DFT results

DFT (r2SCAN) predicts that AgCu2I4 [P-42m] has a lattice parameter a of 5.988 angstrom, a c-axis lattice parameter of 6.354 angstrom, a density ρ of 5.413 g/cm^3, a nearest-neighbor distance averaged over all atoms of 2.621 angstrom and an average bond length from I to its 3 closest atoms of 2.659 angstrom.
DFT (PBEsol) predicts that Y3PdZn2 [P4/mmm] has an electronic DOS in a window of about ±0.4 eV centered on the Fermi energy of 0.687 states/eV per atom.
DFT (PBEsol) predicts that Ag5Pd5Sn2 [Pmmm] (1:1 superlattice) (remark: doubtful) has an optical constant n at 589 nm of 1.904.
PBEsol+DMFT predicts that FeCo2Ir2ZnGa2 [P4/mmm] (2 + 2 superlattice) has a largest screened d-shell local moment in the paramagnetic phase of 2.688 μB and a highest instantaneous on-site magnetic moment of the d electrons of 2.874 μB.
rev-vdW-DF2 predicts that Pd2AlCu [P4/mmm] (1:1 superlattice) has an electronic DOS in a window of about ±0.4 eV centered on the Fermi energy of 0.212 states/eV per atom.
hybrid DFT (HSE06) gives Pd2NiPtSi2 [P21/m] (2:2 superlattice) an average volume per atom of 14 A^3/atom.
DFT (PBEsol) predicts that MgMnSe2 [P4/mmm] (3:3 superlattice) (remark: not the ground state) has an E_form of -0.7 eV/atom.
DFT (r2SCAN) predicts that La2AlFeO6 [R-3m] (2:2 superlattice) (remark: doubtful: it includes the strain energy of another functional's geometry) has an E_form of -3.1 eV/atom.
DFT (r2SCAN) gives Sc4Hf2TlIn [P4/mmm] (1:1 superlattice) an average volume per atom of 23 A^3/atom.
HLE17 predicts that KAuAl2O4 [P-6m2] (1 + 1 superlattice) has an electron band mass of 1.11 m_0.
SevenNet-l3i5 (machine-learned potential) gives LaTaFeSn2 [Cmmm] (2:2 superlattice) an E_form of -0.2 eV/atom.
hybrid DFT (HSE06) predicts that MgGa2Se4 [P-42m] has an electron band mass of 0.18 m_0.
PBEsol+DMFT predicts that NbWIr6 [P-6m2] (1:1 superlattice) has a largest screened d-shell local moment in the paramagnetic phase of 0.000 μB, a highest instantaneous on-site magnetic moment of the d electrons of 1.698 μB and a mass enhancement factor of 1.006.
v2-sregTM predicts that Co2CuPtNi2Si6 [Pm] (1:1 superlattice) has an electronic DOS in a window of about ±0.4 eV centered on the Fermi energy of 0.462 states/eV per atom.
DFT (PBEsol) predicts that Ni3Pt [I4/mmm] (remark: doubtful) has a MAE (positive for easy axis) of 0.031 meV atom⁻¹ and a magnetocrystalline anisotropy constant K (K > 0 for an easy axis) of 0.431 MJ/m³.
DFT (r2SCAN) gives TaTiW2 [Pmma] (4:4 superlattice) an average bond length from Ta to its 8 closest atoms of 2.788 angstrom.
DFT (r2SCAN) predicts that Ta6RhSb [P-4m2] (2:2 superlattice) has an average volume per atom of 18 A^3/atom.
DFT (LDA) predicts that CsKGa2Pb2 [P4mm] (remark: doubtful: it includes the strain energy of another functional's geometry) has an E_form of -0.2 eV/atom.
PET-MAD-S 1.6 (machine-learned potential) predicts that SrCuGe2 [Cmcm] has a bulk modulus of 67 GPa.
AM05 gives TaRh2Ni [Amm2] (remark: doubtful: it includes the strain energy of another functional's geometry) an E_form of -0.5 eV/atom.
rev-vdW-DF2 gives orthorhombic SiS2 [Ibam] (remark: doubtful: it relaxed to a cell whose proportions differ from the given one's by over 8%) a bulk modulus of 17 GPa.
DFT (PBEsol) predicts that A15 Cr3Pt has an electronic DOS in a window of about ±0.4 eV centered on the Fermi energy of 1.368 states/eV per atom.
EAM (force field) predicts that TiMo [Pmmm] (1:1 superlattice) (remark: doubtful: it relaxed to a cell whose proportions differ from the given one's by over 8%) has an average volume per atom of 17 A^3/atom.
PET-MAD-S 1.6 (machine-learned potential) predicts that HfSnPb [Amm2] (1:1 superlattice) has a bulk modulus of 79 GPa.